{"compound": "ruthenium metal (Ru)", "space_group": "No. 194", "system": "brittle cleavage along a (0001) sheet of Al solutes occupying Ru lattice sites, 3.95 Al per nm² or 1 per 4 primitive cells of the plane, neutral cell, cut between atomic planes 2.13 Å apart", "method": "r2SCAN", "remark": "not checked against measurements", "change in the rigid work of separation per Al atom (from the pure crystal's) [eV]": -0.93, "peak traction (in rigid separation) [GPa]": 36.2, "relative change in the peak traction (from the pure crystal's) [%]": -8.6}